GGA-PBEsol predicts that BaW2S6 (C2/m, No. 12) (remark: without LO-TO splitting) has a highest zone-center phonon of 417 cm⁻¹. GGA-PBEsol predicts that Sn7C (P-43m, No. 215) (+3% shear deformation between [001] and [110]) (remark: without LO-TO splitting) has a highest zone-center phonon of 441 cm⁻¹.